MACE-MPA-0 (machine-learned potential) gives ordered YTa0.5Nb0.5O4 (No. 3) a lowest optical phonon at the zone centre (negative if imaginary) of 116.2 cm⁻¹. GFN1-xTB (tight binding) gives Ga4N3P (No. 156) a volume of 15.5 Å³/atom. LAK predicts that ordered Ta0.5Nb0.5Ru3 (No. 123) (+1.6% biaxial strain in (001), no Poisson relaxation) has a density of states within about 0.2 eV of the Fermi level of 1.058 states/eV per atom. HSE06@PBE gives RbKAs2F12 (P-1) (on the lattice of CsKAs2F12) a calculated band gap of 7.73 eV. DFT-PBEsol gives ordered MgS0.5Se0.5 (No. 160) (remark: without LO-TO splitting) a highest zone-center phonon frequency of 339 cm-1. DFT-PBEsol gives Fe2Co3Ni3 (No. 69) (uniaxially strained by -3% along [010]) a density of states within about 0.2 eV of the Fermi level of 0.869 states/eV per atom, a spin polarisation near the Fermi level of -57.30 %, a largest spin moment on one atom of 2.637 μB, an energy relative to the unstrained cell of 4.499 meV/atom and a uniaxial stress, positive in tension of -4.102 GPa. DFT-PBE predicts that InS (No. 216) (remark: doubtful: it includes the strain energy of another functional's geometry) has an energy relative to the P63/mmc structure of 248.8 meV/atom. DFT-PBE predicts that La3Ge2N3O4 (No. 119) has a hole mass (harmonic mean over directions) of 1.105 m_e.